Q: What does r²SCAN with HSE06 band edges give for a Ge dopant on an Y site in beta-YF₃ (remark: this method missed its lab check on levels)?
A: The zero phonon line (electron capture at charge +1) is 5.42 eV, the relaxation energy (electron capture at charge +1) is 3.46 eV, the mean phonon energy (electron capture at charge +1) is 51 meV, the lower bound on the Huang Rhys factor (electron capture at charge +1) is 68.4, the classical barrier to nonradiative capture (electron capture at charge +1) is 0.28 eV and the emission width at 300 K (electron capture at charge +1) is 1.14 eV.

Task: estimate the LAK on r²SCAN geometries result for the 24 Ga atoms in amorphous InGaZnO4 of low density (5.53 g/cm³) (defect-free, quenched sample 8) (remark: such values missed their lab check; a learned potential made the glass).
Answer: mean size of the quadrupole coupling C_Q of ⁷¹Ga (over all) 16.1 MHz, mean size of the quadrupole coupling C_Q of ⁷¹Ga (over the 20 bonded to 4 O) 15.9 MHz and mean size of the quadrupole coupling C_Q of ⁷¹Ga (over the 4 bonded to 5 O) 17.1 MHz

Q: What does optB88-vdW//rev-vdW-DF2 give for SiF(CH₃)₃ on the (0001) surface of ruthenium (remark: the same calculation in rev-vdW-DF2 missed its lab check)?
A: The adsorption energy (negative if bound) is -0.58 eV and the formation energy (against CH4(g), SiH4(g), HF(g) and H2(g)) is -1.35 eV.

Task: estimate the r²SCAN+rVV10 result for the reaction H2(g) → H* + H* (dissociative adsorption) at the two atoms of one dimer (bare As and bare As) on clean GaAs(001)-β2(2×4) (the dimer is a top one, 2.55 nm² cell) (remark: this method missed its lab check on barriers).
Answer: activation barrier (from the adsorbed state) 2.59 eV, transition-state energy (relative to the separated reactants) 2.50 eV, reverse barrier 1.48 eV and overall barrier (largest rise from any state to a later one) 2.59 eV

Task: estimate the scalar-relativistic CCSD(T) result for the Zn–Rh pair (neutral atoms, isolated) (lowest potential curve found, separated-atom asymptote set to zero) (remark: not checked against measurements).
Answer: interaction energy (0.6 Å apart) 1079.2 eV, interaction energy (0.7 Å apart) 598.8 eV, interaction energy (0.8 Å apart) 355.0 eV, interaction energy (0.9 Å apart) 219.5 eV, interaction energy (1 Å apart) 138.0 eV and interaction energy (1.1 Å apart) 87.22 eV

Task: estimate the optB88-vdW//r²SCAN+rVV10 result for the reaction OH* + EtOH → OEt* + H2O (EtOH = ethanol) on amorphous TiO2 with 4.1 OH per nm² (1.46 nm² cell) (remark: r2SCAN+rVV10 missed its lab check on barriers; a lower path may exist; one patch of a glass that a learned potential made; the saddle may be that of another motion).
Answer: activation barrier (from the adsorbed state) 0.48 eV and transition-state energy (relative to the separated reactants) -0.68 eV

Q: What does r²SCAN+rVV10//rev-vdW-DF2 give for Co3O4 (Fd-3m) (remark: not checked against measurements; open d shells are described poorly without a U)?
A: The harmonic free energy of formation at 200 °C (from solid Co and O2 gas at 1 bar) is -1.149 eV/atom, the harmonic free energy of formation at 300 °C (from solid Co and O2 gas at 1 bar) is -1.092 eV/atom and the harmonic free energy of formation at 400 °C (from solid Co and O2 gas at 1 bar) is -1.036 eV/atom.

Task: estimate the hybrid DFT (HSE06) result for Te on O's site in monoclinic HfO2 (P21/c) (on the O site with 3 Hf neighbours at a mean 2.08 Å, net spin 0 μB at charge +2 and 1 μB at charge +1) (remark: it has rearranged away from the named sites; one charge is never the lowest (negative U); such barriers missed their lab check, and real ones can be far lower).
Answer: Marcus capture barrier (electron capture at charge +2) 0.12 eV

Task: estimate the rev-vdW-DF2 result for the band of the Ge-B stretch of BH2 bonded to Ge and Si (mixed with the bend of SiH bonded to B and two Si; one mode per cell) at the reacting site after the step BH3(g) → BH2* + H* (at the two atoms of one dimer (bare Si and bare Ge)) on otherwise H-covered Si(001)-2×1 (2.4 nm² cell) (remark: not checked against measurements; the product may have lower forms).
Answer: infrared intensity (per cell, field normal to the surface) 0.7 km/mol

Task: estimate the collision-limit rate theory on CCSD(T)//ωB97X-D3(BJ) result for gas-phase silyl group transfer between ScCl₃ and SiHCl₃ producing Sc(SiCl₃)Cl₂ and HCl (remark: not checked against measurements; no saddle was found, and the real rate may be far lower; a second search found a slower path, over a saddle).
Answer: log10 of an upper bound on the rate constant in cm³ molecule⁻¹ s⁻¹ (100 °C, high-pressure limit) -30.4, log10 of an upper bound on the rate constant in cm³ molecule⁻¹ s⁻¹ (200 °C, high-pressure limit) -26.1, log10 of an upper bound on the rate constant in cm³ molecule⁻¹ s⁻¹ (300 °C, high-pressure limit) -23.3 and log10 of an upper bound on the rate constant in cm³ molecule⁻¹ s⁻¹ (400 °C, high-pressure limit) -21.3

Task: estimate the HSE06-D3(BJ)//r²SCAN+rVV10 result for a full inhibitor layer of acetic acid (bound by AcOH + OH* → C2H3O2* + H2O) on hydroxylated m-ZrO₂(-111) surface (4.5 bridging OH/nm²) (1.33 nm² supercell, coverage of 4.5 molecules/nm²) (remark: r2SCAN+rVV10 missed its lab check on layers' densities and losses).
Answer: mean reaction energy per molecule -0.85 eV and reaction energy of putting back the most weakly held molecule -0.20 eV

Task: estimate the RPBE//rev-vdW-DF2 result for splitting of chemisorbed CHNH into adsorbed CNH and a hydrogen adatom on Si-terminated CoSi₂(111) (remark: the barrier may be too low, as DFT didn't follow the whole path).
Answer: activation barrier from the adsorbed reactant 1.22 eV

Task: estimate the ωB97M-V/SMD//B3LYP-D4 result for aqueous Al-O scission with OH⁻ as the etching species (AlF₂(H₂O)-OAl(OH)₂(H₂O) cluster for Al₂O₃) (microsolvated by 3 additional H2O, c(etchant) = 1 mol/L, bond hydrolysis) (remark: this method missed its lab check; includes the metal's uptake of water; the metal may hold too few waters; forms with a further bridge, which can be much lower, were left out).
Answer: electronic energy of the reactant complex relative to the separated reactants -149.2 kJ/mol, electronic energy of the transition state relative to the separated reactants (Al-O breaks) -120.8 kJ/mol and electronic energy of the product complex relative to the separated reactants -140.2 kJ/mol

Q: What does RPBE + transition-state theory with r²SCAN vibrations give for Al₃Ta (I4/mmm) (stoichiometric compound, Al3Ti-type (D0_22) structure) (remark: the same calculation in r2SCAN missed its lab check on diffusion in compounds; a lower path may exist)?
A: The Arrhenius activation energy at 300 °C of the net-transport (not tracer) diffusivity of whole formula units (in the basal plane) is 3.60 eV, the log10 of the net-transport (not tracer) diffusivity of whole formula units in cm²/s at 100 °C (in the basal plane) is -48.7, the log10 of the net-transport (not tracer) diffusivity of whole formula units in cm²/s at 300 °C (in the basal plane) is -31.7 and the log10 of the net-transport (not tracer) diffusivity of whole formula units in cm²/s at 400 °C (in the basal plane) is -27.0.

Task: estimate the rev-vdW-DF2 result for MoO2(acac)2 adsorbed on Mo(110) (acac: acetylacetonate) (remark: this method missed its lab check; some starts fell apart, so it may be short-lived).
Answer: adsorption energy (negative if bound) -6.00 eV and formation energy (against Mo(s), CH4(g), H2O(g) and H2(g)) 4.27 eV

Q: What does DFT (r2SCAN) give for an O atom (bonded to 1 In and 2 Ga; 2.61 Å from the defect) at interstitial H (charge -1; as H on metal; nearest metals Ga at 1.5 Å, In at 2.3 Å, Zn at 2.5 Å, Zn at 2.5 Å and Zn at 3.1 Å) in amorphous multicomponent oxide with In, Ga and Zn cations in a mole ratio of 1:1:4 (remark: such values missed their lab check; a learned potential made the glass; usually not the lowest form at this charge; includes a lasting rearrangement of the glass)?
A: The quadrupole coupling C_Q of ¹⁷O is 5.02 MHz and the field-gradient asymmetry η is 0.49.

Task: estimate the PBEsol + Landauer transport result for the heterostructure with two bcc W(110) leads separated by an hcp Ti(0001) spacer 7 atomic layers thick (listed bottom to top, 15:14:15 surface-cell match, strain ≤ 1.3%, close-packed rows parallel) (remark: the same calculation in r2SCAN missed its lab check on sharp joins of pure metals; an idealized interface).
Answer: specific resistance 4.36 fΩ m², mean electron reflection probability 79.5 % and Landauer conductance per area 0.1825 ×10¹⁵ S/m²

Q: What does CCSD(T)//ωB97X-D3(BJ) give for the gas-phase dissociative ionization e⁻ + iPrNH2 → iPr⁺ + NH2 + 2 e⁻ (parent molecule: isopropylamine)?
A: The thermochemical threshold energy at 0 K is 11.02 eV.

Task: estimate the r²SCAN+rVV10 result for the reaction [C12H28NSi]* + Hf(NMe2)4 → NMe2* + [C12H28NSi]Hf(NMe2)3* (Hf(NMe2)4 = tetrakis(dimethylamido)hafnium) at a full inhibitor layer of (dimethylamino)dimethyl(octyl)silane (bound by SiMe2(nOct)(NMe2) → SiC12H28N* + ½ H2; 1.3 per nm²) on pristine Cu(111) (1.48 nm² supercell) (remark: an unconfirmed saddle).
Answer: reacting Hf-N distance at the transition state (shorter of two) 2.29 Å, reacting Hf-N distance at the transition state (longer of two) 2.68 Å and reacting N-Cu distance at the transition state 2.48 Å

Task: estimate the detailed balance with unit sticking on rev-vdW-DF2 result for cyclo[CH(SiI3)CHCHCHCH] adsorbed on Ni/Si-terminated NiSi(010) (axes b < a < c) (remark: this method missed its lab check on binding energies).
Answer: log10 of the desorption rate constant in s⁻¹ (200 °C) -6.5, log10 of the desorption rate constant in s⁻¹ (300 °C) -1.8 and log10 of the desorption rate constant in s⁻¹ (400 °C) 1.4

Q: What does HSE06 on r²SCAN geometries give for an O atom (bonded to 4 In; 2.49 Å from the defect) at interstitial H (charge -1; as H on metal; nearest metals In at 1.8 Å, In at 1.9 Å, Ga at 3.1 Å, In at 3.2 Å and In at 3.4 Å) in a-InGaO (In:Ga = 3:1) (remark: such values missed their lab check; a learned potential made the glass; usually not the lowest form at this charge; includes a lasting rearrangement of the glass)?
A: The quadrupole coupling C_Q of ¹⁷O is -3.08 MHz.

Q: What does rev-vdW-DF2//r²SCAN+rVV10 give for an inhibitor layer of butanoic acid (bound by nPrCOOH → C4H7O2* + ½ H2) on bare TiN(100) (1.78 nm² cell) (remark: r2SCAN+rVV10 missed its lab check on layers' densities and losses; its electronic state is in doubt)?
A: The reaction energy per added molecule (from 0 to 0.6 per nm²) is -2.30 eV, the reaction energy per added molecule (from 0.6 to 1.1 per nm²) is -2.37 eV, the reaction energy per added molecule (from 1.1 to 1.7 per nm²) is -2.38 eV, the reaction energy per added molecule (from 1.7 to 2.2 per nm²) is -2.44 eV, the reaction energy per added molecule (from 2.2 to 3.4 per nm²) is -2.47 eV and the reaction energy per added molecule (from 3.4 to 3.9 per nm²) is -2.31 eV.

Q: What does transition-state theory on optB88-vdW//r²SCAN+rVV10 give for the reaction [C11H19O2]* + Hf(NMe2)4 → NMe2* + [C11H19O2]Hf(NMe2)3 (Hf(NMe2)4 = tetrakis(dimethylamido)hafnium) at a full inhibitor layer of 2,2,6,6-tetramethyl-3,5-heptanedione (enol) (bound by Hthd + NH2* → C11H19O2* + NH3; 1.7 per nm²) on amorphous Si₃N₄ surface with 4.3 NH₂ nm⁻² and 4.3 NH nm⁻² (lateral cell area 1.16 nm², under 10 Pa of gas) (remark: not checked against measurements; from a constrained structure, not a true saddle; its edge-sharing tetrahedra may be unusually reactive; one patch of a glass that a learned potential made; the final products' energy is unknown; the slab has a lower form; with estimated vibrations)?
A: The log10 of the net rate per site in s⁻¹, ignoring competing reactions (150 °C) is -81.2, the log10 of the net rate per site in s⁻¹, ignoring competing reactions (250 °C) is -67.0 and the log10 of the net rate per site in s⁻¹, ignoring competing reactions (350 °C) is -57.3.

Q: What does DFT (LDA) give for wurtzite GaN with Sb on 25% of the cation sites (stress-free, one quasi-random Ga36Sb12N48 cell, uniform polarization reversal through the layered hexagonal structure) (remark: not checked against measurements; an electronic state is unsure)?
A: The switching barrier is 414.6 meV per formula unit, the energy of the reversed state relative to the start, with the dopants left in place is 38.2 meV per formula unit and the spontaneous polarization (half the charge switched along c) is 125.2 μC/cm².